* pyrite-type MgTe2 [Pa-3]: PBE (remark: doubtful: it includes the strain energy of another functional's geometry) energy of formation -0.58 eV per atom
* Zn₅S₄Te [I4̄m2, tetragonal], (100) surface plane, film thickness 5.9 Å: PBEsol surface energy 0.48 J/m²
* Al₄P₃As [Cm, monoclinic], (010) surface plane, film thickness 7.8 Å: PBEsol electron affinity 4.46 eV
* AuCoSi₂ [Pmn2₁, orthorhombic], (100) surface plane, film thickness 7.0 Å: PBE surface energy 1.29 J/m²
* Sn₂MgGeO₄ [Pm, monoclinic]: PET-OMat-S (machine-learned potential) (remark: doubtful: it includes the strain energy of another functional's geometry) energy of mixing from MgSn3O4 and MgGe3O4 in the Amm2 structure 7.738 meV/atom
* GaS, sheet: PBEsol electron affinity 3.76 eV
* CuLiS₂ [Pnnm, orthorhombic], (100) surface plane, film thickness 8.8 Å: PBE calculated band gap 0.72 eV
* Zn₂CdMgS₄ [R3m, rhombohedral], (112̄0) surface plane, film thickness 5.9 Å: PBEsol electron affinity 3.60 eV
* V₂CN [P4/mmm, tetragonal]: r²SCAN density of states within about 0.2 eV of the Fermi level 0.658 states/eV per atom, mean Fermi velocity 4.656 10⁵ m/s
* Al₂Th [Fd3̄m, cubic], Al-site Zn, site fraction 1/16: r²SCAN lattice constant a 8.028 Å, mean distance from the doped site to its 6 nearest neighbours 2.817 Å, change in volume per atom -0.292 %
* AlLiS₂ [R3m, rhombohedral]: SevenNet-0 (machine-learned potential) energy of formation -1.16 eV per atom
* Sn₂CdZnAs₂P₂ [P1, triclinic]: r²SCAN energy of formation -0.22 eV per atom
* Hf₃Ge₂ [P4/mbm, tetragonal], Hf-site Mo (6-fold site), site fraction 1/18: PBEsol density of states within about 0.4 eV of the Fermi level 0.575 states/eV per atom
* ZrHf₃CN [Amm2, orthorhombic], (010) surface plane, film thickness 3.8 Å: PBE (remark: doubtful: it includes the strain energy of another functional's geometry) surface energy 2.21 J/m²
* orthorhombic ZnSb [Pbca], Te substituting for Sb, 1 in 16: r2SCAN+D3(BJ)-ATM (remark: doubtful: it includes the strain energy of another functional's geometry) substitution energy 0.35 eV
* Ti2Nb2C3N [I4/mmm]: PET-OMAD-S (machine-learned potential) volume 10.4 Å³ per atom
* Zn₃MgSi₄N₈ [P1, triclinic]: r²SCAN (remark: doubtful: it includes the strain energy of another functional's geometry) energy of formation -1.07 eV per atom
* SnGe [F4̄3m, cubic], (110) surface plane, 8.8 Å film with H-terminated surfaces: PBEsol electron affinity 3.86 eV
* NbV₂C₃ [P3̄m1, trigonal]: RPBE energy of formation -0.49 eV per atom
* TlAlPAs [P3m1], (11-20) surface, 12.3 Å film: HSE06 calculated band gap 1.08 eV
* Ni₂SbAs [P6̄m2, hexagonal], (112̄0) surface plane, film thickness 5.6 Å: PBEsol mean distance to the nearest neighbour 2.393 Å, distance between the film's outermost nuclei 4.082 Å, shortest distance between two atoms 2.330 Å
* MgHgZn2O4 [P3m1], (11-20) surface, 8.4 Å film: r²SCAN ionization potential 5.88 eV
* TiZrSrBaO₆ [Pm, monoclinic]: MACE-MPA-0 (machine-learned potential) highest zone-centre vibration of the computed cell 749.9 cm⁻¹
* PtTiGe₂ [Pmc2₁, orthorhombic], (010) surface plane, film thickness 19.4 Å: PBE mean distance to the nearest neighbour 2.559 Å, distance between the film's outermost nuclei 17.73 Å, shortest distance between two atoms 2.473 Å
* SnSb [P4/mmm, tetragonal]: LDA density of states within about 0.2 eV of the Fermi level 0.569 states/eV per atom
* AlGaCo₂ [P4/mmm, tetragonal], (110) surface plane, film thickness 10.1 Å: PBE mean distance to the nearest neighbour 2.453 Å, distance between the film's outermost nuclei 8.629 Å, shortest distance between two atoms 2.401 Å
* NbTaN [P31m, trigonal], N-site C (site 1 of 2), site fraction 1/9: PBEsol substitution energy 1.24 eV
* AlB₃N₂AsP [Cm, monoclinic]: PET-OMat-S (machine-learned potential) (remark: doubtful: the cell and its end members may not have kept one structure) energy of mixing from AlB3N2P2 and AlB3N2As2 in the Imm2 structure 5.773 meV/atom
* SnGeBi₄Se₈ [Cm, monoclinic]: LDA (remark: doubtful: it includes the strain energy of another functional's geometry) energy of formation -0.37 eV per atom
* Fe₂EuAs₂ [I4/mmm, tetragonal], (101) surface plane, film thickness 11.0 Å: r²SCAN (remark: doubtful: it includes the strain energy of another functional's geometry) surface energy 0.81 J/m²
* Al₂In₂ScN₅ [R3m, rhombohedral]: PBEsol bulk modulus 158 GPa
* Mo₄S₄SeTe₃ [P3m1, trigonal]: PBE+D3(BJ) energy of formation -0.63 eV per atom